Calculated properties

V_Si near the SiO2/4H-SiC(1-100) interface, at a depth of 2.1 Å in the 4H-SiC from interface 2, site bound to 4 C
functional: r²SCAN
remark: one site in one model; the defect moves or rebonds away from this site; includes a wider rearrangement of the stack; the same calculation in HSE06 missed its lab check
position of the +2/+1 charge transition level relative to the valence-band maximum of 4H-SiC: 0.77 eV
position of the +1/0 charge transition level relative to the valence-band maximum of 4H-SiC: 2.14 eV
position of the 0/-2 charge transition level relative to the valence-band maximum of 4H-SiC: 2.25 eV